DD-RSH-CAM gives K on Ga's site in ZnInGaO4 (R3m) a ZPL (e⁻ capture at q = -1) of 1.55 eV, a relaxation energy for electron capture in charge state -1 of 1.31 eV, an average phonon energy for electron capture in charge state -1 of 42 meV, a HR factor S, lower limit (e⁻ capture, charge state -1) of 31.2 and a classical ΔE_b for nonradiative electron capture at charge -1 of 0.01 eV. r2SCAN+rVV10 with HSE06 band edges predicts that P in an interstitial position in gamma-indium(II) selenide (remark: a lower state may be missing) has a ZPL energy for hole capture by the -1 charge state of 0.68 eV. DD-RSH-CAM predicts that F in an interstitial position in h-boron nitride (remark: a lower state may be missing; this method missed its lab check on levels) has a ZPL (e⁻ capture at q = 0) of 5.18 eV, a relaxation energy for electron capture in charge state 0 of 1.00 eV, an average phonon energy for electron capture in charge state 0 of 124 meV, a classical ΔE_b for nonradiative electron capture at charge 0 of 4.41 eV, a photoluminescence peak energy for radiative recombination of a conduction-band electron with the defect in charge state 0 of 4.19 eV and a spectral width of the emission at room temperature (e⁻ capture, initial q = 0) of 0.84 eV. HSE06 gives a B dopant on a C site in silicon carbodiimide nitride (Aea2, orthorhombic) (remark: not checked against measurements) a ZPL (e⁻ capture at q = 0) of 4.18 eV, a relaxation energy for electron capture in charge state 0 of 0.71 eV, an average phonon energy for electron capture in charge state 0 of 105 meV, a HR factor S, lower limit (e⁻ capture, charge state 0) of 6.8, a classical ΔE_b for nonradiative electron capture at charge 0 of 4.22 eV and a photoluminescence peak energy for radiative recombination of a conduction-band electron with the defect in charge state 0 of 3.47 eV. HSE06 gives a Fe dopant on an In site in In3AlAs4 (indium aluminum arsenide) (P-43m, cubic) (alloy with an ordered atomic arrangement) (remark: this method missed its lab check on levels) a ZPL (e⁻ capture at q = 0) of 0.62 eV, a relaxation energy for electron capture in charge state 0 of 0.12 eV, an average phonon energy for electron capture in charge state 0 of 29 meV, a HR factor S, lower limit (e⁻ capture, charge state 0) of 4.2, a classical ΔE_b for nonradiative electron capture at charge 0 of 0.51 eV and a photoluminescence peak energy for radiative recombination of a conduction-band electron with the defect in charge state 0 of 0.50 eV. DD-RSH-CAM predicts that I on S's site in 2H-MoS2 (P63/mmc) (remark: this method missed its lab check on levels) has a ZPL energy for hole capture by the 0 charge state of 0.92 eV, a lattice reorganization energy λ (h⁺ capture, initial q = 0) of 0.15 eV, a ⟨ħω⟩ (h⁺ capture, initial q = 0) of 28 meV, a lower limit of the Huang-Rhys parameter for hole capture at q = 0 of 5.5, a classical barrier height E_b for nonradiative h⁺ capture at q = 0 of 0.95 eV and a photoluminescence peak energy for radiative recombination of a valence-band hole with the defect in charge state 0 of 0.76 eV. DD-RSH-CAM predicts that O in an interstitial position in Al7BN8 (Cm, monoclinic) (alloy with an ordered atomic arrangement) (remark: a lower state may be missing; the guest may have taken a host atom's site; this method missed its lab check on levels) has a ZPL (e⁻ capture at q = +1) of 3.48 eV, a relaxation energy for electron capture in charge state +1 of 1.38 eV, an average phonon energy for electron capture in charge state +1 of 94 meV, a HR factor S, lower limit (e⁻ capture, charge state +1) of 14.6, a classical ΔE_b for nonradiative electron capture at charge +1 of 0.80 eV and a photoluminescence peak energy for radiative recombination of a conduction-band electron with the defect in charge state +1 of 2.10 eV. HSE06 gives Cr in an interstitial position in rutile titania (P4_2/mnm, tetragonal) (remark: a lower state may be missing; this method missed its lab check on levels) a ZPL (e⁻ capture at q = +4) of 2.18 eV, a relaxation energy for electron capture in charge state +4 of 0.83 eV, an average phonon energy for electron capture in charge state +4 of 82 meV, a HR factor S, lower limit (e⁻ capture, charge state +4) of 10.1, a classical ΔE_b for nonradiative electron capture at charge +4 of 0.55 eV and a photoluminescence peak energy for radiative recombination of a conduction-band electron with the defect in charge state +4 of 1.35 eV. DD-RSH-CAM predicts that a Sn dopant on a Se site in zinc(II) selenide has a ZPL (e⁻ capture at q = +1) of 1.74 eV, a relaxation energy for electron capture in charge state +1 of 0.54 eV, an average phonon energy for electron capture in charge state +1 of 20 meV, a HR factor S, lower limit (e⁻ capture, charge state +1) of 27.0, a classical ΔE_b for nonradiative electron capture at charge +1 of 0.65 eV and a photoluminescence peak energy for radiative recombination of a conduction-band electron with the defect in charge state +1 of 1.19 eV. r2SCAN with HSE06 band edges gives a vanadium dopant on a Si site in GeSi3 (P-4m2, tetragonal) (ordered alloy, Wyckoff position 2g with 2 Si and 2 Ge neighbors at an average distance of 2.38 Å) (remark: this method missed its lab check on levels) a ZPL (e⁻ capture at q = 0) of 0.70 eV, a relaxation energy for electron capture in charge state 0 of 0.05 eV and a spectral width of the emission at room temperature (e⁻ capture, initial q = 0) of 0.11 eV. HSE06 predicts that Fe in an interstitial position in zinc(II) oxide (remark: a lower state may be missing; this method missed its lab check on levels) has a ZPL (e⁻ capture at q = +3) of 1.68 eV and a relaxation energy for electron capture in charge state +3 of 1.48 eV. HSE06 gives a Ru dopant on a Ge site in alpha-quartz germanium oxide (P3_121, trigonal) a ZPL (e⁻ capture at q = +1) of 3.06 eV, a relaxation energy for electron capture in charge state +1 of 0.99 eV, an average phonon energy for electron capture in charge state +1 of 93 meV, a HR factor S, lower limit (e⁻ capture, charge state +1) of 10.7, a classical ΔE_b for nonradiative electron capture at charge +1 of 1.08 eV and a photoluminescence peak energy for radiative recombination of a conduction-band electron with the defect in charge state +1 of 2.07 eV. r2SCAN with HSE06 band edges gives Ti on Al's site in ScAl7N8 (Cm) (an ordered alloy, on the 2a site with 4 N neighbours at a mean 1.91 Å) (remark: this method missed its lab check on levels) a ZPL energy for hole capture by the 0 charge state of 3.76 eV, a lattice reorganization energy λ (h⁺ capture, initial q = 0) of 0.80 eV, a ⟨ħω⟩ (h⁺ capture, initial q = 0) of 80 meV, a lower limit of the Huang-Rhys parameter for hole capture at q = 0 of 10.1, a classical barrier height E_b for nonradiative h⁺ capture at q = 0 of 2.73 eV and a photoluminescence linewidth at room temperature for recombination of a valence-band hole with the defect in charge state 0 of 0.62 eV. r2SCAN+rVV10 with HSE06 band edges gives Ti in an interstitial position in wurtzite cadmium(II) selenide (remark: a lower state may be missing; an unsure finite-size correction) a ZPL (e⁻ capture at q = +3) of 1.27 eV, a relaxation energy for electron capture in charge state +3 of 0.42 eV, an average phonon energy for electron capture in charge state +3 of 20 meV, a HR factor S, lower limit (e⁻ capture, charge state +3) of 20.5, a classical ΔE_b for nonradiative electron capture at charge +3 of 0.43 eV and a spectral width of the emission at room temperature (e⁻ capture, initial q = +3) of 0.36 eV. DD-RSH-CAM predicts that Cu in an interstitial position in rhombohedral aluminum trifluoride (remark: a lower state may be missing; this method missed its lab check on levels) has a ZPL (e⁻ capture at q = +2) of 8.43 eV, a relaxation energy for electron capture in charge state +2 of 2.05 eV, an average phonon energy for electron capture in charge state +2 of 64 meV, a HR factor S, lower limit (e⁻ capture, charge state +2) of 32.3, a classical ΔE_b for nonradiative electron capture at charge +2 of 4.95 eV and a photoluminescence peak energy for radiative recombination of a conduction-band electron with the defect in charge state +2 of 6.38 eV. r2SCAN with HSE06 band edges + a polaron self-interaction correction predicts that Na in an interstitial position in monoclinic zirconium oxide (remark: a lower state may be missing) has a ZPL energy for hole capture by the 0 charge state of 4.69 eV, a lattice reorganization energy λ (h⁺ capture, initial q = 0) of 0.77 eV, a ⟨ħω⟩ (h⁺ capture, initial q = 0) of 68 meV, a lower limit of the Huang-Rhys parameter for hole capture at q = 0 of 11.4, a classical barrier height E_b for nonradiative h⁺ capture at q = 0 of 4.97 eV and a photoluminescence linewidth at room temperature for recombination of a valence-band hole with the defect in charge state 0 of 0.58 eV. HSE06 gives Ru on Mo's site in 2H-MoSe2 (P63/mmc) a ZPL (e⁻ capture at q = +1) of 0.96 eV, a relaxation energy for electron capture in charge state +1 of 0.19 eV, an average phonon energy for electron capture in charge state +1 of 20 meV, a HR factor S, lower limit (e⁻ capture, charge state +1) of 9.7, a classical ΔE_b for nonradiative electron capture at charge +1 of 0.76 eV and a photoluminescence peak energy for radiative recombination of a conduction-band electron with the defect in charge state +1 of 0.77 eV. HSE06 predicts that Fe on Al's site in α-Al2O3 (R-3c) (remark: this method missed its lab check on levels) has a ZPL energy for hole capture by the -1 charge state of 4.22 eV, a lattice reorganization energy λ (h⁺ capture, initial q = -1) of 1.10 eV, a ⟨ħω⟩ (h⁺ capture, initial q = -1) of 90 meV, a lower limit of the Huang-Rhys parameter for hole capture at q = -1 of 12.3, a classical barrier height E_b for nonradiative h⁺ capture at q = -1 of 2.21 eV and a photoluminescence peak energy for radiative recombination of a valence-band hole with the defect in charge state -1 of 3.12 eV. HSE06 predicts that a Ta dopant on a Pb site in tetragonal lead titanium oxide (P4mm, tetragonal) has a ZPL energy for hole capture by the +2 charge state of 2.51 eV, a lattice reorganization energy λ (h⁺ capture, initial q = +2) of 0.75 eV, a ⟨ħω⟩ (h⁺ capture, initial q = +2) of 72 meV, a lower limit of the Huang-Rhys parameter for hole capture at q = +2 of 10.5, a classical barrier height E_b for nonradiative h⁺ capture at q = +2 of 1.03 eV and a photoluminescence peak energy for radiative recombination of a valence-band hole with the defect in charge state +2 of 1.76 eV. DD-RSH-CAM gives a Ti dopant on a Li site in ferroelectric lithium metatantalate (R3c, rhombohedral) (remark: this method missed its lab check on levels) a ZPL energy for hole capture by the +2 charge state of 4.23 eV, a lattice reorganization energy λ (h⁺ capture, initial q = +2) of 1.35 eV, a ⟨ħω⟩ (h⁺ capture, initial q = +2) of 77 meV, a lower limit of the Huang-Rhys parameter for hole capture at q = +2 of 17.7, a classical barrier height E_b for nonradiative h⁺ capture at q = +2 of 1.52 eV and a photoluminescence peak energy for radiative recombination of a valence-band hole with the defect in charge state +2 of 2.87 eV. HSE06 gives a Ge dopant on a P site in indium(III) phosphide (remark: not checked against measurements) a ZPL (e⁻ capture at q = 0) of 1.04 eV, a relaxation energy for electron capture in charge state 0 of 0.22 eV, an average phonon energy for electron capture in charge state 0 of 25 meV, a HR factor S, lower limit (e⁻ capture, charge state 0) of 8.8, a classical ΔE_b for nonradiative electron capture at charge 0 of 0.76 eV and a photoluminescence peak energy for radiative recombination of a conduction-band electron with the defect in charge state 0 of 0.82 eV. DD-RSH-CAM predicts that a Mg dopant on an Al site in GaAl7N8 (gallium aluminum nitride) (Cm, monoclinic) (ordered alloy, Wyckoff position 2a, coordinated by 4 N at an average distance of 1.90 Å) (remark: this method missed its lab check on levels) has a ZPL (e⁻ capture at q = 0) of 4.76 eV, a relaxation energy for electron capture in charge state 0 of 0.87 eV, an average phonon energy for electron capture in charge state 0 of 74 meV, a HR factor S, lower limit (e⁻ capture, charge state 0) of 11.8, a classical ΔE_b for nonradiative electron capture at charge 0 of 4.32 eV and a photoluminescence peak energy for radiative recombination of a conduction-band electron with the defect in charge state 0 of 3.88 eV. r2SCAN+rVV10 with HSE06 band edges predicts that Cr in an interstitial position in aluminium antimonide (remark: a lower state may be missing; the guest may have taken a host atom's site) has a ZPL energy for hole capture by the -1 charge state of 1.52 eV, a lattice reorganization energy λ (h⁺ capture, initial q = -1) of 0.40 eV and a photoluminescence linewidth at room temperature for recombination of a valence-band hole with the defect in charge state -1 of 0.34 eV. DD-RSH-CAM gives W in an interstitial position in β-carborundum (remark: a lower state may be missing; this method missed its lab check on levels) a ZPL (e⁻ capture at q = +2) of 1.25 eV, a relaxation energy for electron capture in charge state +2 of 0.37 eV, an average phonon energy for electron capture in charge state +2 of 66 meV, a HR factor S, lower limit (e⁻ capture, charge state +2) of 5.7, a classical ΔE_b for nonradiative electron capture at charge +2 of 0.53 eV and a photoluminescence peak energy for radiative recombination of a conduction-band electron with the defect in charge state +2 of 0.88 eV. HSE06 gives a K dopant on a Si site in zinc-blende GeSi (F-43m, cubic) (remark: not converged with the cell's size) a ZPL (e⁻ capture at q = +1) of 0.71 eV, a relaxation energy for electron capture in charge state +1 of 0.07 eV, a photoluminescence peak energy for radiative recombination of a conduction-band electron with the defect in charge state +1 of 0.64 eV and a spectral width of the emission at room temperature (e⁻ capture, initial q = +1) of 0.14 eV. r2SCAN with HSE06 band edges gives a W dopant on a Ga site in gallium(III) arsenide a ZPL energy for hole capture by the 0 charge state of 0.89 eV, a lattice reorganization energy λ (h⁺ capture, initial q = 0) of 0.09 eV and a photoluminescence linewidth at room temperature for recombination of a valence-band hole with the defect in charge state 0 of 0.16 eV. HSE06 gives Bi on Zr's site in ZrSiO4 (I41/amd) (remark: a charge may not be stable; this method missed its lab check on levels) a ZPL (e⁻ capture at q = 0) of 4.53 eV, a relaxation energy for electron capture in charge state 0 of 0.93 eV, an average phonon energy for electron capture in charge state 0 of 89 meV, a HR factor S, lower limit (e⁻ capture, charge state 0) of 10.4, a classical ΔE_b for nonradiative electron capture at charge 0 of 3.49 eV and a photoluminescence peak energy for radiative recombination of a conduction-band electron with the defect in charge state 0 of 3.60 eV. r2SCAN with HSE06 band edges gives a Mo dopant on an Al site in cubic aluminium phosphide a ZPL energy for hole capture by the 0 charge state of 1.62 eV, a lattice reorganization energy λ (h⁺ capture, initial q = 0) of 0.24 eV, a ⟨ħω⟩ (h⁺ capture, initial q = 0) of 41 meV, a lower limit of the Huang-Rhys parameter for hole capture at q = 0 of 6.0, a classical barrier height E_b for nonradiative h⁺ capture at q = 0 of 1.92 eV and a photoluminescence linewidth at room temperature for recombination of a valence-band hole with the defect in charge state 0 of 0.29 eV. HSE06 predicts that a Zn dopant on a B site in zinc-blende boron monophosphide (F-43m, cubic) (remark: not checked against measurements) has a ZPL (e⁻ capture at q = 0) of 1.50 eV. r2SCAN with HSE06 band edges predicts that substitutional Li in elemental silicon has a ZPL energy for hole capture by the -1 charge state of 0.71 eV, a lattice reorganization energy λ (h⁺ capture, initial q = -1) of 0.10 eV, a ⟨ħω⟩ (h⁺ capture, initial q = -1) of 45 meV, a lower limit of the Huang-Rhys parameter for hole capture at q = -1 of 2.2, a classical barrier height E_b for nonradiative h⁺ capture at q = -1 of 0.96 eV and a photoluminescence linewidth at room temperature for recombination of a valence-band hole with the defect in charge state -1 of 0.19 eV. r2SCAN with HSE06 band edges gives a Sn dopant on a Bi site in Aurivillius-phase SBT (Cmc2_1, orthorhombic) (remark: this method missed its lab check on levels) a ZPL energy for hole capture by the -1 charge state of 2.22 eV, a lattice reorganization energy λ (h⁺ capture, initial q = -1) of 1.17 eV, a ⟨ħω⟩ (h⁺ capture, initial q = -1) of 43 meV, a lower limit of the Huang-Rhys parameter for hole capture at q = -1 of 27.5, a classical barrier height E_b for nonradiative h⁺ capture at q = -1 of 0.23 eV and a photoluminescence linewidth at room temperature for recombination of a valence-band hole with the defect in charge state -1 of 0.64 eV. r2SCAN+rVV10 with HSE06 band edges gives a Zr dopant on a Zn site in zinc telluride a ZPL energy for hole capture by the 0 charge state of 1.33 eV, a lattice reorganization energy λ (h⁺ capture, initial q = 0) of 0.30 eV and a photoluminescence linewidth at room temperature for recombination of a valence-band hole with the defect in charge state 0 of 0.29 eV.